Calculated properties

Calculations on rhombohedral YNaF<sub>4</sub>(11-20) in R-3m (7.7 Å slab) with PBE yield an E<sub>vac</sub> − E<sub>VBM</sub> of 7.4 eV.
Calculations on orthorhombic HfGeO<sub>4</sub>(0 1 0) in Cmmm (13.4 Å slab) with PBEsol yield an E<sub>vac</sub> − E<sub>VBM</sub> of 7.5 eV.
Calculations on orthorhombic SnS(0 1 0) in Pnma (4.0 Å slab) with LDA yield an E<sub>vac</sub> − E<sub>VBM</sub> of 5.4 eV. Measurements on SnS (Pnma) find an ionisation energy of 4.71 eV (single crystal, 300 K, XPS).
Calculations on the (11-20) surface of SrCd2Sb2 in P-3m1 (7.2 Å film) with PBEsol yield an E<sub>vac</sub> − E<sub>VBM</sub> of 3.9 eV.
Calculations on alpha-quartz SiO<sub>2</sub>(0001) (11.0 Å slab) with HSE06@PBE yield an E<sub>vac</sub> − E<sub>VBM</sub> of 9.8 eV. Measurements on SiO2 (amorphous) find an ionisation energy of 9.4 eV.
With PBEsol, we obtain for substitutional O in a sheet of C (1 out of 32) an E<sub>vac</sub> − E<sub>VBM</sub> of 4.0 eV.
With LDA, we obtain for rhombohedral ordered Sn<sub>0.5</sub>Ge<sub>0.5</sub>(11-20) in R-3m (8.5 Å layer with hydrogen surface passivation) an E<sub>vac</sub> − E<sub>VBM</sub> of 4.6 eV.
Calculations on rhombohedral MgGaInO<sub>4</sub>(11-20) in R3m (6.6 Å slab) with PBE+D3 yield an E<sub>vac</sub> − E<sub>VBM</sub> of 6.0 eV.
Calculations on monoclinic TaAlO<sub>4</sub>(0 0 1) in P2/c (9.8 Å slab) with HSE06@PBE yield an E<sub>vac</sub> − E<sub>VBM</sub> of 8.0 eV.
Calculations on monoclinic MgSiO<sub>3</sub>(1 0 0) in C2/m (15.5 Å slab) with PBEsol yield an E<sub>vac</sub> − E<sub>VBM</sub> of 6.5 eV.
Calculations on a thin (001)-oriented layer of KF (ca. 14 Å thick, outermost potassium exchanged for rubidium) with r²SCAN yield an E<sub>vac</sub> − E<sub>VBM</sub> of 5.7 eV.
With rev-vdW-DF2, we obtain for a two-dimensional crystal of rhombohedral ordered WSe<sub>0.25</sub>S<sub>1.75</sub> in R3m (1L) (remark: doubtful) an E<sub>vac</sub> − E<sub>VBM</sub> of 5.7 eV.
Calculations on a (0 0 1) slab of open-framework Si (Si24) (19.1 Å layer with hydrogen surface passivation) with PBEsol yield an E<sub>vac</sub> − E<sub>VBM</sub> of 4.4 eV.
Calculations on trigonal ordered Cd<sub>0.5</sub>Zn<sub>0.5</sub>S(11-20) in P3m1 (7.9 Å slab) with PBEsol yield an E<sub>vac</sub> − E<sub>VBM</sub> of 6.1 eV.
With LDA, we obtain for a two-dimensional crystal of rhombohedral BiSbSe<sub>3</sub> in R3m (N = 2 layers) (remark: doubtful) an E<sub>vac</sub> − E<sub>VBM</sub> of 5.6 eV.
With MS2, we obtain for a two-dimensional crystal of GeSe an E<sub>vac</sub> − E<sub>VBM</sub> of 4.6 eV.
Calculations on ferroelectric orthorhombic HfO<sub>2</sub>(0 1 0) (5.0 Å slab) with PBE yield an E<sub>vac</sub> − E<sub>VBM</sub> of 7.2 eV.
With r²SCAN, we obtain for trigonal Mg<sub>2</sub>CaSb<sub>2</sub>(0001) in P-3m1 (22.4 Å slab) an E<sub>vac</sub> − E<sub>VBM</sub> of 4.0 eV.
With PBE+D3(BJ), we obtain for rhombohedral Cd<sub>4</sub>CsP<sub>3</sub>(11-20) in R-3m (8.7 Å slab) an E<sub>vac</sub> − E<sub>VBM</sub> of 3.8 eV.
With PBE+D3(BJ), we obtain for a two-dimensional crystal of monoclinic Sb<sub>2</sub>OTe<sub>2</sub> in C2/m (1L) an E<sub>vac</sub> − E<sub>VBM</sub> of 4.5 eV.
With PBEsol, we obtain for the (001) surface of α-cristobalite GeO2 in P41212 (11.0 Å film) an E<sub>vac</sub> − E<sub>VBM</sub> of 8.1 eV.
Calculations on a two-dimensional crystal of gray As (1L) with HSE06 yield an E<sub>vac</sub> − E<sub>VBM</sub> of 5.7 eV.
With PBE, we obtain for rhombohedral ordered Cd<sub>0.5</sub>Hg<sub>0.5</sub>S<sub>0.5</sub>Se<sub>0.5</sub>(11-20) in R3m (6.5 Å slab) an E<sub>vac</sub> − E<sub>VBM</sub> of 5.6 eV.
Calculations on the (110) surface of rock-salt YN in Fm-3m (3.5 Å film) with PBEsol yield an E<sub>vac</sub> − E<sub>VBM</sub> of 2.8 eV.
Calculations on monoclinic AlPO<sub>4</sub>(0 0 1) in P2<sub>1</sub> (13.5 Å slab) with HSE06 yield an E<sub>vac</sub> − E<sub>VBM</sub> of 9.1 eV.
With PBE+D3(BJ), we obtain for c-Na<sub>3</sub>PS<sub>4</sub>(0 0 1) (17.3 Å slab) an E<sub>vac</sub> − E<sub>VBM</sub> of 5.7 eV.
With HSE06@PBE, we obtain for AlYO<sub>3</sub> perovskite(1 0 0) (8.0 Å slab) an E<sub>vac</sub> − E<sub>VBM</sub> of 7.6 eV.
Calculations on hexagonal CdTe(11-20) (7.0 Å slab) with RPBE+D3 yield an E<sub>vac</sub> − E<sub>VBM</sub> of 5.4 eV. Measurements on CdTe (F-43m) find an ionisation energy of 5.8 eV.
Calculations on monoclinic Ge<sub>2</sub>BiSbTe<sub>5</sub>(0 1 0) in Cm (12.1 Å slab) with HSE06@PBE yield an E<sub>vac</sub> − E<sub>VBM</sub> of 4.9 eV.
Calculations on beta-NaFeO2-type GaLiS<sub>2</sub>(0 1 0) (7.9 Å slab) with LDA yield an E<sub>vac</sub> − E<sub>VBM</sub> of 6.5 eV.
Calculations on a neutral Te antisite on the Se site (next to 1 Al and 2 In) in a sheet of ordered InAlSe<sub>1.5</sub>Te<sub>1.5</sub> (supercell of 20 atoms) with AM05 (remark: doubtful) yield an E<sub>vac</sub> − E<sub>VBM</sub> of 5.2 eV.
With HSE06@PBE, we obtain for a two-dimensional crystal of monoclinic ordered SnSe<sub>1.25</sub>S<sub>0.75</sub> in Cm (1L) (remark: doubtful) an E<sub>vac</sub> − E<sub>VBM</sub> of 6.6 eV.